Ti2OsAu2 (I4/mmm), (001) surface by r2SCAN+rVV10 → surface energy σ 1.96 J/m2
Ta in Cu at 560 °C and −0.8 GPa by our DFT code (LDA) (remark: positive pressure is hydrostatic tension) → binding energy between a solute atom and a vacancy 0.162 eV, solute relaxation volume 8.17 Å³, jump attempt frequency 4.21 THz, common logarithm of the diffusion constant of the solute in cm²/sec -14.34
orthorhombic CsCu$_2$NbTe$_4$ (Pma2) by r2SCAN+rVV10 → theoretical density 5.06 g cm⁻³, energy relative to the most stable decomposition products 39 meV per atom, cohesive energy of the solid 3.78 eV/atom
cubic LiPbF$_3$ (Pm$\bar{3}$m) by r2SCAN → calculated VBM–CBM gap 4.46 eV
PbZrSi2O8 (Pmma) by r2SCAN+rVV10 → average volume per atom 11.2 Å³/atom
tetragonal Ba$_2$RhTaO$_6$ (P4/mmm) by r2SCAN → theoretical density 8.10 g cm⁻³, energy relative to the most stable decomposition products 87 meV per atom, cohesive energy of the solid 6.12 eV/atom
InP, doped with 10^17.3 cm⁻³ Mg, grown at 950 °C with anion share 0 by HSE (33% exact exchange) defect calculations → acceptor transition level relative to the VBM 0.0331 eV
Li2Al2Si3O10 (P-1) by r2SCAN → theoretical density 3.22 g cm⁻³, energy relative to the most stable decomposition products 23 meV per atom, cohesive energy of the solid 6.12 eV/atom [observed: Li2Al2Si3O10 (high-quartz solid solution, P6222): density 2.39 g/cm³ (single crystal)]
rhombohedral ReSbO$_6$ (R$\bar{3}$) by r2SCAN+rVV10 → formation enthalpy -1.54 eV/atom
cubic CaPdBi (F$\bar{4}$3m), (110) face by r2SCAN+rVV10 → workfunction 3.71 eV
trigonal NiRh$_2$Te$_6$ (P$\bar{3}$1m) by r2SCAN → average volume per atom 24.4 Å³/atom
monoclinic YBiSnTe$_4$ (P2$_1$/m) by r2SCAN+rVV10 → total magnetic moment per atom 0.00 Bohr magnetons per atom
Ru: the Ru(0001) surface with 1 C, 1 Ru and 3 H added, structure 184bef by our DFT code (PBEsol) → ΔE vs. initial structure -0.09 eV
Si:Ga ([Ga] = 7×10¹³ cm⁻³, strain ε = +0.42%) by VASP (PBEsol) (remark: the next with an even envelope) → energy difference between the ground state and the next level 28.3 meV
tetragonal Li$_2$SO$_4$ (I$\bar{4}$2m), element: Li, temperature: 600, vacancies: 2 by PET-MAD, by classical dynamics (remark: the mean slope of a curved Arrhenius plot) → E$_a$ for Li diffusion (2% Li-site vacancies, uMLIP-MD) 0.64 eV
monoclinic Ba$_5$Nb$_2$O$_{10}$ (C2) by HSE06 → calculated direct gap E$_g$^dir 4.07 eV